At the RPBE-D3//r2SCAN+rVV10 level, AlCl3 adsorbed on the clean m-HfO2(001) surface (coverage 0.95 per nm², intact) (remark: not checked against measurements; counts from the monomer, though the vapour can be largely dimers; the surface is metastable, as it has a lower form; at best metastable, as a reacted form is lower in r2SCAN+rVV10) shows a ΔE_ads (negative means binding) of -2.55 eV.

According to rev-vdW-DF2//r2SCAN+rVV10, SiMe3(NMe2) adsorbed on Si(100)-(2×1), with one NH2 and one H on each dimer, and every NH2 on the same side of the row (coverage 0.85 per nm², intact) (remark: not checked against measurements) has a ΔE_ads (negative means binding) of -0.50 eV.

At the HSE06-D3//r2SCAN+rVV10 level, Ta(NMe2)5 adsorbed on amorphous SiO2 with 4.1 OH per nm² (coverage 0.69 per nm², intact) (remark: the same calculation in r2SCAN+rVV10 missed its lab check; one small patch, and a learned potential made the glass; the surface is metastable, as it has a lower form; at best metastable, as a reacted form is lower in r2SCAN+rVV10) shows a ΔE_ads (negative means binding) of -1.25 eV.

At the RPA@PBEsol//r2SCAN+rVV10 level, SiMe3Cl adsorbed on bare α-Al2O3(0001) (coverage 0.73 per nm², intact) (remark: not checked against measurements; at best metastable, as a reacted form is lower in r2SCAN+rVV10) shows a ΔE_ads (negative means binding) of -0.88 eV.